Computed values

With r2SCAN+rVV10, we obtain for AgTiVO5 [#2] a net spin moment of 0.0 μB per atom.
Calculations on BiIrO3 [#201] with r2SCAN+rVV10 yield a net spin moment of 0.0 μB per atom.
Calculations on W2O5I2 [#12] with r2SCANh yield a net spin moment of 0.0 μB per atom.
With DFT (r2SCAN), we obtain for AuGaHfO3 [#148] a net spin moment of 0.0 μB per atom.
Calculations on Nb2Cu2B [#166] with DFT (r2SCAN) yield a net spin moment of 0.0 μB per atom.
With r2SCAN+U, we obtain for Cr2GeO6 [P42/mnm] a net spin moment of 0.4 μB per atom.
Calculations on MnS (manganese sulfide) [#87] with hybrid DFT (HSE06) yield a net spin moment of 0.0 μB per atom.
Calculations on MoF3 (molybdenum trifluoride) [#167] with r2SCAN+U yield a net spin moment of 0.0 μB per atom.
With DFT (r2SCAN), we obtain for Pd4Zn3 [#148] a net spin moment of 0.0 μB per atom.
With r2SCAN+rVV10, we obtain for InGaSe3 [#169] a net spin moment of 0.0 μB per atom.
With r2SCAN+rVV10, we obtain for Bi2WTe5 [#166] (remark: the magnetic order is undecided) a net spin moment of 0.3 μB per atom.
Calculations on HgThMoSe6 [#4] with r2SCAN+rVV10 yield a net spin moment of 0.0 μB per atom.
With DFT (r2SCAN), we obtain for Nb2V5MnSiB4 [#103] (remark: the magnetic order is undecided) a net spin moment of 0.0 μB per atom.
With DFT (r2SCAN), we obtain for AlV3S6 [#2] (remark: the magnetic order is undecided) a net spin moment of 0.6 μB per atom.
With r2SCAN+U, we obtain for BaCu2Ni2F12 [#201] a net spin moment of 0.0 μB per atom.
With r2SCAN+rVV10, we obtain for NaScTe2 [#166] a net spin moment of 0.0 μB per atom.
With r2SCAN+rVV10, we obtain for CrPS4 (chromium thiophosphate) [#12] a net spin moment of 0.0 μB per atom.
Calculations on NaRh2NbO6 [#19] with DFT (r2SCAN) yield a net spin moment of 0.0 μB per atom.
With DFT (r2SCAN), we obtain for Cd2Ti4N3 [#164] a net spin moment of 0.0 μB per atom.
Calculations on SrCo2GeO6 [#148] with r2SCAN+U yield a net spin moment of 0.0 μB per atom.
Calculations on IrSbP [P21/c] with DFT (r2SCAN) yield a net spin moment of 0.0 μB per atom.
Calculations on Cu2ZrO3 [#14] with DFT (r2SCAN) yield a net spin moment of 0.0 μB per atom.
Calculations on Nb4Si3 [#62] with DFT (r2SCAN) yield a net spin moment of 0.0 μB per atom.
With DFT (r2SCAN), we obtain for Nb3Pd4C3 [#129] a net spin moment of 0.0 μB per atom.
Calculations on MgSb2SiTe6 [R-3] with r2SCAN+rVV10 yield a net spin moment of 0.0 μB per atom.
With r2SCAN+rVV10, we obtain for PtMoO5 [#14] a net spin moment of 0.0 μB per atom.
With r2SCAN+rVV10, we obtain for Zr2PON [#129] a net spin moment of 0.0 μB per atom.
With DFT (r2SCAN), we obtain for YIr2O6 [#162] a net spin moment of 0.0 μB per atom.
With r2SCAN+U+rVV10, we obtain for PbFeO(BO3) [#62] a net spin moment of 0.0 μB per atom.
Calculations on La3GaP4 [P3m1] with r2SCAN+rVV10 yield a net spin moment of 0.0 μB per atom.
With DFT (r2SCAN), we obtain for W3O5 [#62] a net spin moment of 0.0 μB per atom.
Calculations on B21C2 [C2/m] with DFT (r2SCAN) yield a net spin moment of 0.0 μB per atom.